At the r2SCAN level, tetragonal KBa4Ti5O14F [P4/mmm, #123] shows an E_form of -3.3 eV atom⁻¹. According to r2SCAN, orthorhombic YZnAl [Ima2, #46] has an E_form of -0.5 eV atom⁻¹. At the r2SCAN level, cubic Ru2TaIn [Fm-3m, #225] shows an E_form of -0.4 eV atom⁻¹. According to r2SCAN, ScPtSi3 [P2/m] has an E_form of -0.7 eV atom⁻¹. According to r2SCAN, hexagonal Mo15Se19 [P63/m, #176] has an E_form of -0.6 eV atom⁻¹. At the r2SCAN level, tetragonal KLa2PtO5 [P4/mbm, #127] shows an E_form of -2.5 eV atom⁻¹. According to r2SCAN, hexagonal GdReH9 [P63/mmc, #194] has an E_form of -0.2 eV atom⁻¹. According to r2SCAN, BaCa2Ag6 [P6/mmm] has an E_form of -0.2 eV atom⁻¹. At the r2SCAN+U level, ZnInMoO4 [Imma] shows an E_form of -1.9 eV atom⁻¹. At the r2SCAN level, orthorhombic Ti3Pd4Sn [Pmma, #51] shows an E_form of -0.5 eV atom⁻¹. At the r2SCAN level, tetragonal La3AuZn2 [P4/mmm, #123] shows an E_form of -0.5 eV atom⁻¹. At the r2SCAN level, Rb2Mg2TeO6 [C2/m] shows an E_form of -2.1 eV atom⁻¹. At the r2SCAN level, Ba3SrGa2 [Pmc21] shows an E_form of -0.3 eV atom⁻¹. At the r2SCAN level, FeNi12Cu3 [P4/mmm] shows an E_form of 0.0 eV atom⁻¹. At the r2SCAN+rVV10 level, Pb3O2(SO4) [P21/m] shows an E_form of -1.5 eV atom⁻¹. In the lab, Pb3O2(SO4) (P21/m) shows a formation enthalpy of -1373.1 kJ/mol (298 K). At the r2SCAN level, RuPd3Pt4 [I4/mmm] shows an E_form of 0.0 eV atom⁻¹. According to r2SCAN, orthorhombic CaCo5P3 [Cmcm, #63] has an E_form of -0.6 eV atom⁻¹. At the r2SCAN level, Pd2AgAu3In3 [P-62m] shows an E_form of -0.2 eV atom⁻¹. At the r2SCAN level, triclinic In2F3 [P-1, #2] shows an E_form of -2.2 eV atom⁻¹. According to r2SCAN, hexagonal Ce2In [P63/mmc, #194] has an E_form of -0.4 eV atom⁻¹. According to r2SCAN, orthorhombic CaPd4Zn2 [Fmmm, #69] has an E_form of -0.5 eV atom⁻¹. According to r2SCAN, rhombohedral HfZr3Fe8 [R3m, #160] has an E_form of -0.2 eV atom⁻¹. At the r2SCAN level, tetragonal Ce2Re3Si5 [P4/mnc, #128] shows an E_form of -0.6 eV atom⁻¹. At the r2SCAN level, hexagonal HfCuZn [P-62m, #189] shows an E_form of -0.3 eV atom⁻¹. According to r2SCAN+rVV10, Rb2AsP2 [Fmmm] has an E_form of -0.5 eV atom⁻¹. According to r2SCAN, trigonal Ni2Ga3 [P-3m1, #164] has an E_form of -0.4 eV atom⁻¹. According to r2SCAN+rVV10, RbLi2PaBr8 [C2/m] has an E_form of -1.6 eV atom⁻¹. At the r2SCAN level, hexagonal YAuIn [P63/mmc, #194] shows an E_form of -0.8 eV atom⁻¹. According to r2SCAN, URu2Rh [P4/mmm] has an E_form of -0.5 eV atom⁻¹. At the r2SCAN level, orthorhombic CaNi5P2 [Immm, #71] shows an E_form of -0.6 eV atom⁻¹. According to r2SCAN, cubic Cs2TlScF6 [Fm-3m, #225] has an E_form of -3.3 eV atom⁻¹. According to r2SCAN+rVV10, tetragonal Ni5SnTe2 [I4/mmm, #139] has an E_form of -0.2 eV atom⁻¹.